{"compound": "BaMg2Bi2", "space_group": "I4/mmm", "system": "(001) surface", "method": "r2SCAN+rVV10", "remark": "may be polar", "surface energy [J/m2]": 1.01}
{"compound": "CdAl2GeAs4", "space_group": "P-42m", "system": "(001) surface", "method": "r²SCAN", "surface energy [J/m2]": 0.76}
{"compound": "triclinic Al17Ba7CuSe32", "space_group": "P1", "method": "r²SCAN", "ρ [g cm⁻³]": 4.07, "energy relative to the most stable decomposition products [meV atom⁻¹]": 35, "atomisation energy per atom [eV per atom]": 4.21}
{"compound": "trigonal Ag6CsPd9S2", "space_group": "P-3", "method": "r²SCAN", "B0 [GPa]": 62}
{"compound": "tetragonal Cd2GaNaTe4", "space_group": "I-42m", "method": "r2SCAN+rVV10", "total magnetic moment per atom [Bohr magnetons per atom]": 0.00}
{"compound": "orthorhombic CsMoS2Se2Ta", "space_group": "Pmm2", "method": "r2SCAN+rVV10", "B0 [GPa]": 52}
{"compound": "trigonal C6F4Hg2Ti9", "space_group": "P-31m", "method": "PBEsol", "ΔEf [eV per atom]": -1.42}
{"compound": "LaAc3O4Te2", "space_group": "C2/m", "method": "HSE06", "theoretical band-gap energy [eV]": 2.91}